| crystal | space group | system | theory | remark | result |
|---|---|---|---|---|---|
| diamond-cubic germanium | - | substitutional sulfur atom (S_Ge), ground-state configuration in each charge state | HSE | - | relaxation volume at charge +2, Fermi level at the top of the valence band 4.0 Å³; trace of the relaxation volume tensor for q = +2, E_F at the CBM 20.2 Å³; formation energy shift per percent of tensile biaxial (001) strain, q = +2, at E_F = E_V -24 meV/%; dE^f/dε under [110] uniaxial tension, charge state +2, E_F = E_V -12 meV/% |
| wurtzite GaN | P63mc | Be on Ga's site next to a vacancy of Ga, in its lowest form at each charge | DD-r²SCAN | the spin is unsure; not checked against measurements | relaxation volume at charge -1, Fermi level at the top of the valence band -3.2 Å³; trace of the relaxation volume tensor for q = -1, E_F at the CBM -9.3 Å³; formation energy shift per percent of tensile biaxial (001) strain, q = -1, at E_F = E_V 81 meV/%; strain sensitivity of the defect formation energy under [100] uniaxial tensile stress, signed minimum over orientations (q = -1, Fermi level at VBM) 9 meV/%; strain coefficient of the formation energy (tension positive) for uniaxial loading along [100] with free lateral relaxation, most positive over orientations, charge -1, Fermi level at E_V 41 meV/% |
| cubic zinc telluride | - | vacancy–vacancy defect pair (V_Te–V_Zn), ground-state configuration in each charge state | HSE | not checked against measurements | relaxation volume at charge -2, Fermi level at the top of the valence band -30.8 Å³; trace of the relaxation volume tensor for q = -2, E_F at the CBM -65.8 Å³; (dE_f/dε_∥)_min over orientations, (001) biaxial strain, tension positive, q = -2, E_F = E_VBM 62 meV/%; biaxial strain coefficient of the defect formation energy ((001) plane, tensile positive), highest value over all orientations, charge state -2, Fermi energy at the valence-band edge 130 meV/%; strain sensitivity of the defect formation energy under [110] uniaxial tensile stress, signed minimum over orientations (q = -2, Fermi level at VBM) 21 meV/%; strain coefficient of the formation energy (tension positive) for uniaxial loading along [110] with free lateral relaxation, most positive over orientations, charge -2, Fermi level at E_V 96 meV/% |
| Si2N2O | Cmc21 | C on N's site next to interstitial H, in its lowest form at each charge | r²SCAN | not checked against measurements | relaxation volume of the defect with charge 0 2.5 Å³; rate of change of formation energy with (001) in-plane biaxial tensile strain at charge 0 -13 meV/%; formation energy change per unit tensile strain under [100] uniaxial stress, defect charge 0 -1 meV/% |
| α-Al2O3 | R-3c | Hf on Al's site next to Si on Al's site, in its lowest form at each charge | r²SCAN | not checked against measurements | relaxation volume at charge -2, Fermi level at the top of the valence band 26.3 Å³; trace of the relaxation volume tensor for q = -2, E_F at the CBM 10.4 Å³; formation energy shift per percent of tensile biaxial (001) strain, q = -2, at E_F = E_V -1059 meV/%; dE^f/dε under [100] uniaxial tension, charge state -2, E_F = E_V -373 meV/% |
| rutile germanium dioxide | - | substitutional iridium on the germanium site (Ir_Ge), ground-state configuration in each charge state | r²SCAN | not checked against measurements | relaxation volume at charge +1, Fermi level at the top of the valence band 4.6 Å³; trace of the relaxation volume tensor for q = +1, E_F at the CBM 12.9 Å³ |
| monoclinic zirconia | P2_1/c | niobium–silicon defect pair (Nb_Zr–Si_Zr), ground-state configuration in each charge state | HSE | not checked against measurements | relaxation volume at charge -1, Fermi level at the top of the valence band 1.0 Å³; trace of the relaxation volume tensor for q = -1, E_F at the CBM 1.5 Å³ |
| zinc-blende gallium arsenide | F-43m | substitutional nickel on the gallium site (Ni_Ga), ground-state configuration in each charge state | r²SCAN | - | relaxation volume at charge -1, Fermi level at the top of the valence band -6.2 Å³; trace of the relaxation volume tensor for q = -1, E_F at the CBM -23.9 Å³; formation energy shift per percent of tensile biaxial (001) strain, q = -1, at E_F = E_V 32 meV/%; strain sensitivity of the defect formation energy under [110] uniaxial tensile stress, signed minimum over orientations (q = -1, Fermi level at VBM) -1 meV/%; strain coefficient of the formation energy (tension positive) for uniaxial loading along [110] with free lateral relaxation, most positive over orientations, charge -1, Fermi level at E_V 32 meV/% |
| C | Fd-3m | Al on C's site next to Be on C's site, in its lowest form at each charge | r²SCAN | - | relaxation volume of the defect with charge 0 9.7 Å³; lower bound over defect orientations of the formation energy change per unit tensile biaxial strain in the (001) plane, defect charge 0 -530 meV/%; max. slope of formation energy vs. (001) biaxial tensile strain across orientational variants of the defect, charge 0 -463 meV/%; lowest slope of formation energy vs. tensile strain among defect orientations, uniaxial stress along [110], charge 0 -380 meV/%; strain derivative of the defect formation energy for uniaxial stress along [110] (tensile strain positive), charge state 0, maximum over defect orientations -143 meV/% |
| 4H-silicon carbide | - | magnesium–hydrogen defect pair (Mg_Si–H_i), ground-state configuration in each charge state | HSE | not checked against measurements | relaxation volume of the defect with charge 0 9.8 Å³; rate of change of formation energy with (001) in-plane biaxial tensile strain at charge 0 -262 meV/%; lowest slope of formation energy vs. tensile strain among defect orientations, uniaxial stress along [100], charge 0 -136 meV/%; strain derivative of the defect formation energy for uniaxial stress along [100] (tensile strain positive), charge state 0, maximum over defect orientations -82 meV/% |
| diamond cubic silicon | Fd-3m | selenium–tellurium defect pair (Se_Si–Te_Si), ground-state configuration in each charge state | HSE | - | relaxation volume of the defect with charge 0 15.2 Å³; rate of change of formation energy with (001) in-plane biaxial tensile strain at charge 0 -117 meV/%; lowest slope of formation energy vs. tensile strain among defect orientations, uniaxial stress along [110], charge 0 -63 meV/%; strain derivative of the defect formation energy for uniaxial stress along [110] (tensile strain positive), charge state 0, maximum over defect orientations -46 meV/% |
| HZO (HfZrO4) | Pc | magnesium–tantalum defect pair (Mg_Hf–Ta_Hf), atomically ordered alloy, global-minimum geometry for each charge state q | DD-r²SCAN | not checked against measurements | relaxation volume at charge -2, Fermi level at the top of the valence band 1.2 Å³; trace of the relaxation volume tensor for q = -2, E_F at the CBM -3.1 Å³ |
| beta-silicon nitride | - | silicon–silicon defect pair (Si_N–Si_N), ground-state configuration in each charge state | HSE | the pair may not be bound; not checked against measurements | relaxation volume at charge +2, Fermi level at the top of the valence band 32.3 Å³; trace of the relaxation volume tensor for q = +2, E_F at the CBM 36.8 Å³; formation energy shift per percent of tensile biaxial (001) strain, q = +2, at E_F = E_V -1339 meV/%; dE^f/dε under [100] uniaxial tension, charge state +2, E_F = E_V -386 meV/% |
| wurtzite aluminum nitride | - | scandium–zirconium defect pair (Sc_Al–Zr_Al), ground-state configuration in each charge state | HSE | not checked against measurements | relaxation volume at charge +1, Fermi level at the top of the valence band 15.1 Å³; trace of the relaxation volume tensor for q = +1, E_F at the CBM 22.1 Å³; formation energy shift per percent of tensile biaxial (001) strain, q = +1, at E_F = E_V -316 meV/%; strain sensitivity of the defect formation energy under [100] uniaxial tensile stress, signed minimum over orientations (q = +1, Fermi level at VBM) -117 meV/%; strain coefficient of the formation energy (tension positive) for uniaxial loading along [100] with free lateral relaxation, most positive over orientations, charge +1, Fermi level at E_V -110 meV/% |
| wurtzite beryllium oxide | P6_3mc | lithium interstitial (Li_i), at the energy minimum of the migration path | r²SCAN | not checked against measurements | relaxation volume at charge +1, Fermi level at the top of the valence band 5.1 Å³; trace of the relaxation volume tensor for q = +1, E_F at the CBM 13.0 Å³ |
| hafnium silicate (HfSiO4) | I4_1/amd | substitutional cobalt on the hafnium site (Co_Hf), ground-state configuration in each charge state | r²SCAN | not checked against measurements | relaxation volume at charge -1, Fermi level at the top of the valence band -2.9 Å³; trace of the relaxation volume tensor for q = -1, E_F at the CBM -6.8 Å³ |